## yttrium orthoaluminate [R-3c]
WC results
calculated energy gap: 5.03 eV

## ordered Sn0.5Ge2.5N4 [Pm]
r²SCAN results
lattice parameter along the a axis: 8.122 angstrom
cell parameter along the b axis: 3.139 angstrom
lattice constant c: 8.208 angstrom
D_calc: 5.403 g cm⁻³
⟨dNN⟩: 1.849 angstrom
angle between the a and c axes of the conventional cell: 119.3 °